Computed values

TaNb14Ir (space group Cmmm, No. 65) was studied in DFT-r2SCAN, where its imaginary dielectric function ε2 (interband only) at 0.5 eV equals 98, its imaginary dielectric function ε2 (interband only) at 0.75 eV equals 40, its imaginary dielectric function ε2 (interband only) at 1 eV equals 29, its imaginary dielectric function ε2 (interband only) at 1.25 eV equals 30, its imaginary dielectric function ε2 (interband only) at 1.5 eV equals 27 and its imaginary dielectric function ε2 (interband only) at 2 eV equals 24. BaCu3Si2 (space group C2/m, No. 12) was studied in DFT-r2SCAN, where its imaginary dielectric function ε2 (interband only) at 3 eV equals 9.4 and its imaginary dielectric function ε2 (interband only) at 5 eV equals 7.0. LaY2Al (space group P4/mmm) was studied in DFT-r2SCAN, where its imaginary dielectric function ε2 (interband only) at 3 eV equals 13 and its imaginary dielectric function ε2 (interband only) at 5 eV equals 3.8. Within r2SCAN+rVV10, ZrTiBi4 (space group I422, No. 97) is found to have an imaginary dielectric function ε2 (interband only) at 3 eV of 26 and an imaginary dielectric function ε2 (interband only) at 5 eV of 9.6. Within DFT-r2SCAN, Sc5Hf3N8 (space group R-3m, No. 166) is found to have an imaginary dielectric function ε2 (interband only) at 3 eV of 1.9 and an imaginary dielectric function ε2 (interband only) at 5 eV of 5.4. Within DFT-r2SCAN, MgMoRu2 (space group Fm-3m) is found to have an imaginary dielectric function ε2 (interband only) at 0.5 eV of 19, an imaginary dielectric function ε2 (interband only) at 0.75 eV of 26, an imaginary dielectric function ε2 (interband only) at 1 eV of 35, an imaginary dielectric function ε2 (interband only) at 1.25 eV of 33, an imaginary dielectric function ε2 (interband only) at 1.5 eV of 38 and an imaginary dielectric function ε2 (interband only) at 2 eV of 52. Within DFT-r2SCAN, UNi5 (space group F-43m) is found to have an imaginary dielectric function ε2 (interband only) at 3 eV of 17 and an imaginary dielectric function ε2 (interband only) at 5 eV of 9.6. La2Ir4Ge3P (space group P-4m2, No. 115) was studied in DFT-r2SCAN, where its imaginary dielectric function ε2 (interband only) at 3 eV equals 13 and its imaginary dielectric function ε2 (interband only) at 5 eV equals 11. beta-diniobium nitride (space group P-31m, No. 162) was studied in DFT-r2SCAN, where its imaginary dielectric function ε2 (interband only) at 3 eV equals 20 and its imaginary dielectric function ε2 (interband only) at 5 eV equals 9.2. LaIrSn2 (space group Cmcm, No. 63) was studied in DFT-r2SCAN, where its imaginary dielectric function ε2 (interband only) at 3 eV equals 13 and its imaginary dielectric function ε2 (interband only) at 5 eV equals 11. LaY2ScIn4 (space group R-3m) was studied in DFT-r2SCAN, where its imaginary dielectric function ε2 (interband only) at 3 eV equals 11 and its imaginary dielectric function ε2 (interband only) at 5 eV equals 6.6. Within DFT-r2SCAN, PdCu4Ag (space group F-43m, No. 216) is found to have an imaginary dielectric function ε2 (interband only) at 0.5 eV of 64, an imaginary dielectric function ε2 (interband only) at 0.75 eV of 31, an imaginary dielectric function ε2 (interband only) at 1 eV of 20, an imaginary dielectric function ε2 (interband only) at 1.25 eV of 16, an imaginary dielectric function ε2 (interband only) at 1.5 eV of 18 and an imaginary dielectric function ε2 (interband only) at 2 eV of 21.